## Sc8TaSbS4 [Amm2]
DFT-HSE06 results
remark: doubtful: the cell and its end members may not have kept one structure
ΔH_mix relative to Sc4SbS2 (Cmcm) and Sc4TaS2 (Cmcm): -16.69 meV/atom